Compound  Case  Theory  Deformation energy of the substrate [eV]  Deformation energy of the adsorbate [eV]  E_int between the deformed adsorbate and surface [eV]  Dispersion component of the adsorption energy from the nonlocal correlation functional [eV]  Change in zero-point energy upon adsorption [eV]  Highest harmonic wavenumber of the adsorbate [cm^-1]
H2 on anatase TiO2(101) with a fluorinated surface of 5.2 terminal F and 5.2 bridging F per nm²  molecular adsorption, coverage 0.86 nm⁻²  r²SCAN+rVV10  0.00  0.00  -0.06  -0.04  0.04  4407